DFT results

Within RPBE on rescaled r²SCAN geometries, a freestanding (001) thin film (t = 0.73 nm) of HfSi2 (Cmcm) (conduction along [100] at 300 K, 4 atomic planes thick) (remark: not checked against measurements) is found to have a ballistic conductance per unit width at E − E_F = -0.2 eV of 4.74 G₀/nm, a ballistic conductance per unit width at E − E_F = -0.1 eV of 4.01 G₀/nm, a ballistic conductance per unit width at E − E_F = +0.1 eV of 3.73 G₀/nm and a ballistic conductance per unit width at E − E_F = +0.2 eV of 3.71 G₀/nm.